DFT results

[LDA] polar orthorhombic (Pca21) Hf0.5Zr0.5O2 with Si on 6.25% of the cation sites, clamped to the polar phase's (001) plane at +2% biaxial strain, in its own lowest orientation, one quasi-random Hf15Zr15Si2O64 cell (remark: not checked against measurements): total energy minus that of the monoclinic film = 62.2 meV per formula unit
[LDA] polar Pca2₁ Hf₀.₅Zr₀.₅O₂ containing Al on 6.25% of cation sites together with compensating O-site vacancies on 1.56% of O sites, +3% biaxial strain relative to the polar phase's (001) plane, lowest-energy orientation for this phase, one Hf₁₅Zr₁₅Al₂O₆₃ SQS cell (remark: not checked against measurements): total energy minus that of the monoclinic film = 78.5 meV per formula unit
[PBEsol] tetragonal (P42/nmc) ZrO2 with Si on 6.25% of the cation sites, clamped to the polar phase's (001) plane at +2% biaxial strain, in its own lowest orientation, one quasi-random Zr30Si2O64 cell (remark: the same calculation in r2SCAN+rVV10 missed its lab check; the tetragonal cell is distorted, and is tetragonal only on average): total energy minus that of the monoclinic film = 35.1 meV per formula unit